amorphous HfO2 with 6.7 OH per nm², reaction [C4H9S]* + Y(MeCp)3 → MeCp* + [C4H9S]Y(MeCp)2 (Y(MeCp)3 = tris(methylcyclopentadienyl)yttrium) at a full inhibitor layer of butanethiol (bound by BuSH + OH* → C4H9S* + H2O; 3.3 per nm²), less one molecule per cell,, 1.19 nm² cell by rev-vdW-DF2//r2SCAN+rVV10 (remark: not checked against measurements; from a constrained structure, not a true saddle; one patch of a glass that a learned potential made; the constraint may raise the top; the products lie above the transition state) -> energy of the transition state with respect to the separated reactants 1.12 eV
clean TiN(100), reaction [C4H9S]* + Mo(CO)6 → [C4H9S]Mo(CO)5* + CO at a full inhibitor layer of butanethiol (bound by BuSH → C4H9S* + ½ H2; 5.6 per nm²), less one molecule per cell,, 1.78 nm² cell, gas at 10 Pa by transition-state theory on optB88-vdW//r2SCAN+rVV10 (remark: not checked against measurements; an unconfirmed saddle; the reference layer relaxed to a lower form; with estimated vibrations) -> log10 of the net rate per site in s⁻¹ at 150 °C, for this reaction in the absence of competing ones -27.5, log10 of the net rate per site in s⁻¹ at 250 °C, for this reaction in the absence of competing ones -22.6, log10 of the net rate per site in s⁻¹ at 350 °C, for this reaction in the absence of competing ones -19.3
W(110) with a (2×1) array of threefold-coordinated O adatoms at a coverage of 0.5 ML, bis(ethylcyclopentadienyl)ruthenium adsorbed, 1.13 nm² cell by transition-state theory on optB88-vdW//r2SCAN+rVV10 (remark: not checked against measurements) -> Arrhenius Ea for molecular desorption at 250 °C 0.98 eV, log10 of the molecular desorption rate constant in s⁻¹ at 150 °C 5.4, log10 of the molecular desorption rate constant in s⁻¹ at 250 °C 7.7, log10 of the molecular desorption rate constant in s⁻¹ at 350 °C 9.2, log10 of the molecular desorption rate constant in s⁻¹ at 450 °C 10.3
clean Ru(0001), H2 adsorbed on a full inhibitor layer of (diethylamino)trimethylsilane (bound by SiMe3(NEt2) → SiC7H18N* + ½ H2; 1.9 per nm²), 1.57 nm² cell by r2SCAN+rVV10 (remark: this method missed its lab check on layers' densities and losses; includes a rearrangement of the surface; the adsorbed molecule has a nearly broken bond) -> adsorption energy of the intact molecule, negative when bound -0.13 eV